ordered ZrGe0.5Si0.5O4 (space group P2/m, No. 10) | MS1 | calculated bandgap energy 1.9 eV
(110)-oriented Au5Y4La surface (space group P4/mmm, No. 123), thickness t = 7.5 Å | r2SCAN | surface energy per unit area 1.0 J/m²
D019 Fe3Ge (space group P63/mmc, No. 194), Mn at the Ge position (Mn_Ge), 1 out of 6 | HSE06 | density of states within about 0.4 eV of the Fermi energy 0.342 states/eV per atom | spin polarization ratio near the Fermi energy -35.84 % | net spin magnetic moment per cell 57.88 μ_B | highest spin magnetic moment among all atomic sites 4.020 μ_B
(110)-oriented SnOsNbLi surface (space group F-43m, No. 216), thickness t = 11.1 Å | HISS (remark: doubtful: it includes the strain energy of another functional's geometry) | surface energy per unit area 2.4 J/m²